Computed values

Q: What does r²SCAN give for Mg₈Ir in I4/mmm?
A: The dip position in the reflection spectrum is 620 nm and the reflectivity at the bottom of the spectral dip is 69 %.

Q: What does r²SCAN give for Ni₂Pd₈Zn in C2/m?
A: The nearest-neighbour Ni–Pd distance is 2.59 Å and the nearest-neighbour Pd–Zn distance is 2.65 Å.

Q: What does r²SCAN + SOC give for BaAsS₂ in P2₁/c?
A: The valence-band spin splitting Δv is 0.00 meV, the valence-band spin-splitting constant is 0.00 eV Å, the spin-orbit-induced spin splitting in the conduction band is 0.00 meV and the linear spin-splitting coefficient of the conduction band is 0.00 eV Å.

Task: estimate the r²SCAN+rVV10 result for Li3LaI6 in C2.
Answer: La-site Vzz 1.98 ×10²¹ V/m², η of the EFG at La 0.25, magnitude of e²qQ/h at the La site 9.86 MHz and highest zero-field quadrupole resonance frequency of the La nuclei 2.10 MHz

Task: estimate the r²SCAN+U result for LaMoO₄ in P4/nbm.
Answer: mean Mo spin magnetic moment including the spin polarization it induces 1 μ_B

Task: estimate the r²SCAN+rVV10 result for BiAuTe₂ in R3̄m.
Answer: nearest-neighbour Au–Te distance 2.94 Å and nearest-neighbour Bi–Te distance 3.15 Å

Task: estimate the r²SCAN result for Hf3PdCu2Al3 in P-62m.
Answer: magnitude of e²qQ/h at the Pd site 88.0 MHz, highest zero-field quadrupole resonance frequency of the Pd nuclei 26.4 MHz, Cu-site Vzz -3.72 ×10²¹ V/m², η of the EFG at Cu 0.00, magnitude of e²qQ/h at the Cu site 19.8 MHz and highest zero-field quadrupole resonance frequency of the Cu nuclei 9.90 MHz

Task: estimate the r²SCAN+rVV10 result for CsNaMnS₃ in Cmcm.
Answer: Cs-site Vzz 10.3 ×10²¹ V/m², η of the EFG at Cs 0.12, magnitude of e²qQ/h at the Cs site 0.850 MHz, highest zero-field quadrupole resonance frequency of the Cs nuclei 0.182 MHz, Na-site Vzz -0.47 ×10²¹ V/m² and η of the EFG at Na 0.53

Task: estimate the r²SCAN result for LaZrPt in P4/nmm.
Answer: Bader partial charge averaged over La sites 1.20 e, Bader partial charge averaged over Zr sites 1.50 e and Bader partial charge averaged over Pt sites -2.70 e

Q: What does r²SCAN shifted to the HSE06 gap give for Tl₃DySc₂S₆ in C2/m?
A: The refractive index na at 589 nm is 2.89, the RI at 589 nm (along b) is 2.89 and the refractive index n for 589 nm light polarised normal to (001) is 3.04.

Q: What does r²SCAN give for Lu₂CuB₄O₁₀ in P2₁/c?
A: The net magnetic moment μ is 0.06 μB/atom.

Q: What does r²SCAN give for SrLaGa₃ in Cmcm (remark: metallic, and in good metals electrons carry most of the heat)?
A: The ratio of bulk to shear moduli (K/G) is 1.31, the longitudinal elastic wave velocity (vl) is 4.21 km s⁻¹, the shear-wave speed cs is 2.59 km s⁻¹, the mean acoustic wave velocity is 2.86 km s⁻¹, the Debye temperature θD is 285 K and the κL,min is 0.58 W/(m·K).

Q: What does r²SCAN give for Y₂Ir₃Ge₅ in Ibam?
A: The ratio of absorption cross-section to particle volume for a small sphere suspended in water at wavelengths of 400 to 700 nm is 12 μm²/μm³ and the ratio of absorption cross-section to particle volume for a small sphere suspended in water at wavelengths of 700 to 1350 nm is 6.3 μm²/μm³.

Q: What does r²SCAN give for La₂RuAgGa in P2₁/m?
A: The Bader partial charge averaged over La sites is 1.26 e, the Bader partial charge averaged over Ru sites is -1.29 e, the Bader partial charge averaged over Ag sites is -1.02 e and the Bader partial charge averaged over Ga sites is -0.20 e.

Q: What does r²SCAN shifted to the HSE06 gap give for CsRbIrF₆ in P312?
A: The static refractive index n(0) is 1.46, the ε∞ is 2.14, the n at 589 nm is 1.48, the Δn(λ → ∞) is 0.014, the 589 nm birefringence is 0.019 and the photon energy at which the direct absorption coefficient reaches 1 μm⁻¹ is 5.27 eV.

Task: estimate the r²SCAN result for MgHfIr4Zn2 in P4/mmm.
Answer: formation energy per atom -0.55 eV/atom